Computed values

Q: What does r2SCAN give for Ti2RuSi2 in P4/mbm, no. 127 (-2.4% [100] uniaxial strain, lateral dimensions fixed)?
A: The density of states within about 0.2 eV of the Fermi energy is 0.515 states/eV per atom, the total energy per atom referenced to zero strain is 9.621 meV per atom and the uniaxial normal stress (compression negative) is -8.557 GPa.

Q: What does optB86b-vdW give for Zr6CrSb2 in P-62m?
A: The density of states within about 0.2 eV of the Fermi energy is 0.936 states/eV per atom.